formula  system  method  remark  log10 of an upper bound on the total one-step unimolecular decomposition rate in s⁻¹ (100 °C)  log10 of an upper bound on the total one-step unimolecular decomposition rate in s⁻¹ (200 °C)  log10 of an upper bound on the total one-step unimolecular decomposition rate in s⁻¹ (300 °C)  log10 of an upper bound on the total one-step unimolecular decomposition rate in s⁻¹ (400 °C)  temperature at which an upper bound on the total one-step unimolecular decomposition rate reaches 0.01 s⁻¹ [°C]
gaseous cyclo[CH2CH2CHCHCHCHCHCH]  10 Pa in 100 Pa of N2  unimolecular rate theory on ωB97M(2)//PBE0-D3(BJ)  the same calculation in ωB97M-V missed its lab check on main-group rates; faster routes may be missing  -17.7  -10.4  -5.7  -2.3  410